- Ni, (001)-oriented surface, 8.7 Å film: GGA-PBEsol E_surf 2.6 J/m^2; vs experiment: Ni (Fm-3m): mean surface energy = 1.73 J/m²
- TaNb3O8 (space group #65), (010)-oriented surface, 10.4 Å film: r²SCAN DOS near EF (about ±0.2 eV) 0.403 states/eV per atom
- ScZrGa2Ge2 (space group Amm2): DFT-LDA DOS near EF (about ±0.2 eV) 0.397 states/eV per atom
- Zn2AsBr, sheet: DFT-LDA (remark: doubtful) ionization potential (IP) 4.4 eV
- alpha-Ti (space group P63/mmc), (0001) surface, 13.9 Å film: DFT-LDA DOS near EF (about ±0.2 eV) 1.536 states/eV per atom
- ZrSc7N8 (space group #225): GGA-PBE heat of formation -1.9 eV atom⁻¹
- NiO (space group R-3m), Ga substituting for Ni, 1 in 14: GGA-PBE lattice parameter along the a axis 2.980 Å, unit cell dimension c 7.262 Å, average distance from the impurity site to the 6 nearest atoms 2.034 Å, relative variation of the volume per atom 1.243 %
- Ga4Al4Si3GeO20 (space group #1): GGA-PBE calculated density 3.795 g/cm3, mean nearest-neighbor separation 1.744 Å, lattice parameter along the a axis 5.732 Å, lattice constant b 8.073 Å, unit cell dimension c 8.167 Å, mean bond length at the Ge site for 4-fold coordination 1.766 Å
- InCu3O2 (space group #166): GGA-PBEsol lattice parameter along the a axis 5.704 Å, unit cell dimension c 9.813 Å, calculated density 6.080 g/cm3, mean nearest-neighbor separation 1.947 Å, shortest nearest-neighbor distance 1.851 Å
- MgAl2O4 spinel (space group #227), point defect V_Mg (q = 0), 28-atom cell, from the pure elements: SevenNet-0 (machine-learned potential) E_form 8.4 eV
- GeSi2N4 (space group #11), point defect V_Si (q = 0) (site 1 of 2), 28-atom cell: PBE+D3 total spin magnetic moment of the cell 3.999 μ_B, maximum local spin moment 0.363 μ_B
- Mn2CdSi (space group P4/mmm), (110) surface, 7.7 Å film: GGA-PBEsol workfunction 4.5 eV